compound, symmetry, method, net magnetization [μB/atom]
C₂H₁₀ClFeN₆O₃S₂, "P1̄, #2", r²SCAN+rVV10, 0.0
BiCu2O3, P21/c, r²SCAN, 0.2
CdMn2Cl6, C2/m, r²SCAN+U+rVV10, 0.0
TlUS₃, "Pm3̄m, #221", r²SCAN+rVV10, 0.0